Relaxed structures from a DFT study of Pt(CO) adsorbed on Si-terminated PtSi(011) (axes b < a < c) precovered with 15.8 Si per nm²

They can include metastable forms and reference structures, such as a clean host or a free molecule. Learned potentials proposed many of the starting structures, and made any amorphous part.

A slab (COPt49Si73), relaxed in rev-vdW-DF2 with the first 48 atoms held:
124
Lattice="13.2958 0 0 -5.9615 11.8844 0 0 0 27.5" pbc="T T F"
Si 6.135 1.099 6
Si 12.101 1.52 6
Si 1.321 4.07 6
Si 7.286 4.491 6
Si -3.494 7.041 6
Si 2.472 7.462 6
Si 4.988 10.012 6
Si -2.342 10.433 6
Pt 3.877 0.831 6.859
Pt 8.06 2.352 6.859
Pt -0.938 3.802 6.859
Pt 3.245 5.323 6.859
Pt 7.544 6.773 6.859
Pt -1.569 8.294 6.859
Pt 2.729 9.744 6.859
Pt 6.912 11.265 6.859
Pt 10.164 0.376 7.21
Pt 1.167 1.826 7.21
Pt 5.35 3.347 7.21
Pt 9.648 4.797 7.21
Pt 0.535 6.318 7.21
Pt 4.834 7.768 7.21
Pt -4.279 9.289 7.21
Pt 0.019 10.739 7.21
Si 7.906 0.108 8.069
Si 10.422 2.658 8.069
Si 3.091 3.079 8.069
Si 5.607 5.629 8.069
Si -1.723 6.051 8.069
Si 0.793 8.601 8.069
Si 6.758 9.022 8.069
Si -4.021 11.572 8.069
Si 4.608 0.151 9.099
Si 7.124 2.701 9.099
Si -0.206 3.122 9.099
Si 2.31 5.672 9.099
Si 8.275 6.093 9.099
Si -2.505 8.643 9.099
Si 3.461 9.065 9.099
Si 5.977 11.615 9.099
Pt 0.567 0.984 9.958
Pt 4.866 2.433 9.958
Pt 9.049 3.955 9.958
Pt 0.051 5.405 9.958
Pt 4.234 6.926 9.958
Pt 8.533 8.376 9.958
Pt -0.58 9.897 9.958
Pt 3.719 11.347 9.958
Pt 6.954 0.438 10.268
Pt 11.155 1.958 10.318
Pt 2.125 3.405 10.299
Pt 6.352 4.942 10.281
Pt -2.695 6.364 10.294
Pt 5.807 9.352 10.275
Pt -3.29 10.871 10.329
Pt 1.516 7.914 10.351
Si 8.888 1.7 11.104
Si -1.915 4.257 11.148
Si 4.09 4.65 11.109
Si 6.589 7.219 11.148
Si -0.742 7.623 11.107
Si 7.742 10.607 11.091
Si 2.894 1.293 11.177
Si 1.799 10.19 11.207
Si -0.386 1.305 12.223
Si 5.519 1.746 12.226
Si 8.058 4.285 12.25
Si 3.191 7.258 12.184
Si 9.275 7.624 12.228
Si -1.567 10.17 12.186
Si 4.413 10.618 12.211
Si 0.702 4.723 12.284
Pt 0.369 11.381 12.937
Pt 5.736 4.051 13.029
Pt 5.213 8.389 12.972
Pt 10.614 1.002 13.105
Pt 1.532 2.591 13.138
Pt -3.803 9.925 13.141
Pt 10.019 5.492 13.177
Pt 1.008 7.02 13.241
Pt 7.802 2.018 13.27
Pt 3.025 5.007 13.281
Pt -1.715 7.952 13.291
Pt 6.722 10.861 13.273
Pt 3.64 0.531 13.383
Pt -1.223 3.476 13.364
Pt 7.321 6.479 13.415
Pt 2.615 9.473 13.543
Si 4.902 6.232 14.122
Si 1.276 0.276 14.156
Si 3.853 2.858 14.171
Si 9.729 3.204 14.183
Si 7.626 8.771 14.214
Si 0.249 9.226 14.217
Si 2.68 11.82 14.197
Si -1.005 5.774 14.277
Si -0.488 11.756 15.295
Si 4.219 8.62 15.39
Si 11.01 0.393 15.546
Si 6.976 1.646 15.571
Si 0.943 2.085 15.64
Si 11.919 2.574 15.716
Si 10.05 5.535 15.748
Si 0.983 6.612 15.749
Si -3.51 9.711 15.662
Si 6.025 10.116 15.68
Si 2.804 5.098 15.819
Si -1.664 8.245 15.824
Si 3.183 0.027 15.929
Si 6.387 5.34 15.857
Si 8.099 6.85 15.933
Si 2.282 9.685 16.229
Si 3.878 3.083 16.539
Si 8.864 0.079 16.589
Si 9.781 3.331 16.587
Si 4.482 6.614 16.579
Si -0.037 9.809 16.602
Si -1.149 6.144 16.81
Si 7.843 9.037 16.844
Si 6.168 3.386 17.109
Si 2.364 1.587 17.507
Pt 8.091 2.038 17.719
C 8.055 1.738 19.616
O 8.05 1.557 20.754

A slab (COPt49Si73), relaxed in rev-vdW-DF2 with the first 48 atoms held:
124
Lattice="13.2958 0 0 -5.9615 11.8844 0 0 0 27.5" pbc="T T F"
Si 6.135 1.099 6
Si 12.101 1.52 6
Si 1.321 4.07 6
Si 7.286 4.491 6
Si -3.494 7.041 6
Si 2.472 7.462 6
Si 4.988 10.012 6
Si -2.342 10.433 6
Pt 3.877 0.831 6.859
Pt 8.06 2.352 6.859
Pt -0.938 3.802 6.859
Pt 3.245 5.323 6.859
Pt 7.544 6.773 6.859
Pt -1.569 8.294 6.859
Pt 2.729 9.744 6.859
Pt 6.912 11.265 6.859
Pt 10.164 0.376 7.21
Pt 1.167 1.826 7.21
Pt 5.35 3.347 7.21
Pt 9.648 4.797 7.21
Pt 0.535 6.318 7.21
Pt 4.834 7.768 7.21
Pt -4.279 9.289 7.21
Pt 0.019 10.739 7.21
Si 7.906 0.108 8.069
Si 10.422 2.658 8.069
Si 3.091 3.079 8.069
Si 5.607 5.629 8.069
Si -1.723 6.051 8.069
Si 0.793 8.601 8.069
Si 6.758 9.022 8.069
Si -4.021 11.572 8.069
Si 4.608 0.151 9.099
Si 7.124 2.701 9.099
Si -0.206 3.122 9.099
Si 2.31 5.672 9.099
Si 8.275 6.093 9.099
Si -2.505 8.643 9.099
Si 3.461 9.065 9.099
Si 5.977 11.615 9.099
Pt 0.567 0.984 9.958
Pt 4.866 2.433 9.958
Pt 9.049 3.955 9.958
Pt 0.051 5.405 9.958
Pt 4.234 6.926 9.958
Pt 8.533 8.376 9.958
Pt -0.58 9.897 9.958
Pt 3.719 11.347 9.958
Pt 6.943 0.42 10.224
Pt 11.158 1.957 10.32
Pt 2.119 3.411 10.273
Pt 6.357 4.924 10.31
Pt -2.708 6.368 10.282
Pt 1.519 7.903 10.334
Pt 5.813 9.335 10.278
Pt -3.296 10.873 10.318
Si 8.88 1.696 11.034
Si -1.932 4.263 11.146
Si 4.094 4.639 11.096
Si -0.743 7.624 11.1
Si 7.736 10.603 11.094
Si 2.885 1.295 11.171
Si 6.575 7.193 11.181
Si 1.784 10.185 11.186
Si -0.393 1.319 12.214
Si 3.227 7.214 12.207
Si 9.254 7.629 12.222
Si -1.589 10.203 12.18
Si 4.416 10.605 12.21
Si 5.518 1.86 12.286
Si 7.855 4.327 12.288
Si 0.717 4.733 12.272
Pt 0.341 11.423 12.9
Pt 5.205 8.371 12.999
Pt 10.609 0.997 13.118
Pt 1.544 2.598 13.097
Pt 10.004 5.491 13.132
Pt -3.839 9.924 13.114
Pt 7.841 2.009 13.158
Pt 1.001 7.024 13.191
Pt -1.206 3.484 13.348
Pt 3.097 4.986 13.265
Pt -1.737 7.973 13.271
Pt 6.709 10.879 13.271
Pt 3.6 0.538 13.39
Pt 7.346 6.496 13.456
Pt 2.593 9.471 13.498
Si 1.255 0.305 14.145
Si 4.031 2.931 14.098
Si 9.734 3.221 14.127
Si -1.028 5.797 14.237
Si 4.99 6.088 14.241
Si 7.597 8.796 14.227
Si 0.232 9.249 14.174
Si 2.653 11.803 14.183
Pt 6.347 3.972 14.518
Si -0.539 11.836 15.234
Si 4.186 8.656 15.346
Si 11.001 0.382 15.544
Si 6.961 1.718 15.488
Si 0.875 2.135 15.579
Si -3.532 9.731 15.642
Si 11.854 2.578 15.715
Si 9.997 5.549 15.705
Si 0.941 6.625 15.707
Si 6.014 10.117 15.705
Si 2.72 5.072 15.762
Si -1.678 8.286 15.799
Si 3.132 0.051 15.926
Si 8.039 6.857 15.922
Si 2.236 9.692 16.209
Si 6.25 5.508 16.433
Si 3.757 3.047 16.499
Si 9.705 3.349 16.525
Si -0.078 9.892 16.542
Si 8.859 0.054 16.565
Si 4.25 6.698 16.583
Si -1.197 6.173 16.772
Si 7.853 9.051 16.847
Si 6.038 3.346 17.175
Si 2.229 1.597 17.476
Pt 8.01 2.017 17.632
C 8.226 1.816 19.538
O 8.356 1.702 20.677

A slab (COPt49Si73), relaxed in rev-vdW-DF2 with the first 48 atoms held:
124
Lattice="13.2958 0 0 -5.9615 11.8844 0 0 0 27.5" pbc="T T F"
Si 6.135 1.099 6
Si 12.101 1.52 6
Si 1.321 4.07 6
Si 7.286 4.491 6
Si -3.494 7.041 6
Si 2.472 7.462 6
Si 4.988 10.012 6
Si -2.342 10.433 6
Pt 3.877 0.831 6.859
Pt 8.06 2.352 6.859
Pt -0.938 3.802 6.859
Pt 3.245 5.323 6.859
Pt 7.544 6.773 6.859
Pt -1.569 8.294 6.859
Pt 2.729 9.744 6.859
Pt 6.912 11.265 6.859
Pt 10.164 0.376 7.21
Pt 1.167 1.826 7.21
Pt 5.35 3.347 7.21
Pt 9.648 4.797 7.21
Pt 0.535 6.318 7.21
Pt 4.834 7.768 7.21
Pt -4.279 9.289 7.21
Pt 0.019 10.739 7.21
Si 7.906 0.108 8.069
Si 10.422 2.658 8.069
Si 3.091 3.079 8.069
Si 5.607 5.629 8.069
Si -1.723 6.051 8.069
Si 0.793 8.601 8.069
Si 6.758 9.022 8.069
Si -4.021 11.572 8.069
Si 4.608 0.151 9.099
Si 7.124 2.701 9.099
Si -0.206 3.122 9.099
Si 2.31 5.672 9.099
Si 8.275 6.093 9.099
Si -2.505 8.643 9.099
Si 3.461 9.065 9.099
Si 5.977 11.615 9.099
Pt 0.567 0.984 9.958
Pt 4.866 2.433 9.958
Pt 9.049 3.955 9.958
Pt 0.051 5.405 9.958
Pt 4.234 6.926 9.958
Pt 8.533 8.376 9.958
Pt -0.58 9.897 9.958
Pt 3.719 11.347 9.958
Pt 6.968 0.471 10.343
Pt 11.147 1.96 10.28
Pt 2.146 3.433 10.342
Pt 6.333 4.923 10.272
Pt -2.676 6.38 10.314
Pt 1.511 7.899 10.273
Pt -3.3 10.872 10.27
Pt 5.827 9.368 10.377
Si 2.899 1.293 11.066
Si -1.92 4.248 11.113
Si 6.588 7.211 11.117
Si 1.77 10.199 11.081
Si 8.889 1.713 11.244
Si 4.092 4.666 11.213
Si -0.759 7.658 11.175
Si 7.741 10.631 11.229
Si 5.593 1.697 12.229
Si 0.706 4.585 12.186
Si 3.321 7.195 12.21
Si 9.311 7.569 12.186
Si -1.513 10.211 12.201
Si 4.435 10.522 12.196
Si -0.318 1.256 12.259
Si 8.125 4.211 12.266
Pt 10.59 0.9 12.928
Pt 0.92 6.833 12.915
Pt -3.887 9.852 12.932
Pt 5.808 3.987 13.026
Pt 0.454 11.457 13.107
Pt 3.596 0.441 13.181
Pt 1.627 2.641 13.205
Pt 10.073 5.49 13.208
Pt 5.271 8.469 13.223
Pt 2.499 9.299 13.211
Pt -1.212 3.359 13.271
Pt 7.355 6.436 13.306
Pt -1.718 8.072 13.464
Pt 7.883 2.037 13.59
Pt 3.195 5.09 13.559
Pt 6.828 10.975 13.625
Si 3.913 2.742 14.104
Si -0.952 5.74 14.099
Si 7.66 8.712 14.179
Si 0.287 9.254 14.228
Si 2.766 11.631 14.155
Si 9.887 3.226 14.347
Si 5.084 6.257 14.329
Si 1.425 0.441 14.379
Si 1.718 6.208 15.203
Si 11.282 0.177 15.315
Si -3.109 9.268 15.395
Si 6.622 4.697 15.505
Si 12.092 2.361 15.624
Si 2.346 8.463 15.617
Si -2.453 11.501 15.62
Si -0.076 11.557 15.552
Si 1.149 2.603 15.733
Si 6.455 2.016 15.818
Si 10.173 5.376 15.823
Si 8.123 6.46 15.768
Si 4.688 8.35 15.761
Si -1.196 8.134 16.095
Si 6.368 10 16.054
Si 8.662 1.716 16.305
Si 4.217 2.576 16.446
Si 3.451 4.823 16.377
Si -0.884 5.854 16.445
Si 3.304 11.336 16.442
Si 8.274 8.645 16.651
Si 0.588 9.575 16.777
Si 10.303 3.291 16.902
Si 5.275 6.279 16.852
Pt 1.148 4.759 17.037
Si 2.464 1.091 17.169
C 0.962 4.034 18.822
O 0.837 3.643 19.897

A slab (Pt48Si73), relaxed in rev-vdW-DF2 with the first 48 atoms held:
121
Lattice="13.2958 0 0 -5.9615 11.8844 0 0 0 27.5" pbc="T T F"
Si 6.135 1.099 6
Si 12.101 1.52 6
Si 1.321 4.07 6
Si 7.286 4.491 6
Si -3.494 7.041 6
Si 2.472 7.462 6
Si 4.988 10.012 6
Si -2.342 10.433 6
Pt 3.877 0.831 6.859
Pt 8.06 2.352 6.859
Pt -0.938 3.802 6.859
Pt 3.245 5.323 6.859
Pt 7.544 6.773 6.859
Pt -1.569 8.294 6.859
Pt 2.729 9.744 6.859
Pt 6.912 11.265 6.859
Pt 10.164 0.376 7.21
Pt 1.167 1.826 7.21
Pt 5.35 3.347 7.21
Pt 9.648 4.797 7.21
Pt 0.535 6.318 7.21
Pt 4.834 7.768 7.21
Pt -4.279 9.289 7.21
Pt 0.019 10.739 7.21
Si 7.906 0.108 8.069
Si 10.422 2.658 8.069
Si 3.091 3.079 8.069
Si 5.607 5.629 8.069
Si -1.723 6.051 8.069
Si 0.793 8.601 8.069
Si 6.758 9.022 8.069
Si -4.021 11.572 8.069
Si 4.608 0.151 9.099
Si 7.124 2.701 9.099
Si -0.206 3.122 9.099
Si 2.31 5.672 9.099
Si 8.275 6.093 9.099
Si -2.505 8.643 9.099
Si 3.461 9.065 9.099
Si 5.977 11.615 9.099
Pt 0.567 0.984 9.958
Pt 4.866 2.433 9.958
Pt 9.049 3.955 9.958
Pt 0.051 5.405 9.958
Pt 4.234 6.926 9.958
Pt 8.533 8.376 9.958
Pt -0.58 9.897 9.958
Pt 3.719 11.347 9.958
Pt 6.957 0.445 10.291
Pt 11.15 1.955 10.322
Pt 2.126 3.41 10.306
Pt 6.357 4.937 10.267
Pt -2.697 6.367 10.29
Pt 1.515 7.905 10.338
Pt 5.804 9.351 10.28
Pt -3.286 10.868 10.319
Si 8.889 1.702 11.133
Si -1.917 4.257 11.133
Si 4.097 4.647 11.102
Si 6.584 7.214 11.139
Si -0.74 7.623 11.102
Si 7.747 10.605 11.082
Si 2.892 1.289 11.159
Si 1.788 10.19 11.186
Si -0.386 1.292 12.227
Si 5.525 1.726 12.228
Si 3.211 7.241 12.194
Si 9.271 7.62 12.224
Si -1.547 10.187 12.198
Si 4.425 10.615 12.211
Si 8.057 4.259 12.265
Si 0.706 4.716 12.275
Pt 5.734 4.03 12.993
Pt 5.23 8.37 12.999
Pt 0.382 11.399 12.987
Pt 10.61 1.007 13.1
Pt 1.534 2.584 13.133
Pt 10.022 5.483 13.144
Pt -3.805 9.912 13.127
Pt 1.006 7.007 13.222
Pt 3.616 0.52 13.348
Pt 7.802 2.013 13.319
Pt -1.214 3.476 13.334
Pt 3.028 5 13.271
Pt -1.717 7.958 13.279
Pt 6.721 10.851 13.264
Pt 7.327 6.459 13.39
Pt 2.618 9.448 13.466
Si 3.86 2.841 14.147
Si 4.951 6.175 14.144
Si 1.268 0.263 14.163
Si 9.744 3.208 14.231
Si -1.009 5.779 14.25
Si 7.611 8.759 14.186
Si 0.267 9.213 14.206
Si 2.708 11.791 14.21
Si -0.459 11.788 15.343
Si 4.209 8.673 15.399
Si 10.934 0.479 15.608
Si 0.923 2.092 15.614
Si -3.506 9.73 15.649
Si 6.002 10.198 15.65
Si 7.053 1.673 15.707
Si 11.915 2.634 15.719
Si 10.029 5.513 15.704
Si 0.967 6.601 15.739
Si 2.782 5.077 15.801
Si -1.668 8.248 15.809
Si 3.201 0.048 15.914
Si 8.064 6.819 15.896
Si 6.326 5.344 16.074
Si 2.301 9.83 16.153
Si 3.941 3.1 16.496
Si 8.774 0.234 16.646
Si 4.403 6.65 16.562
Si -0.009 9.79 16.58
Si 9.778 3.324 16.655
Si -1.177 6.127 16.776
Si 7.822 9.032 16.763
Si 6.224 3.326 17.251
Si 2.371 1.641 17.458
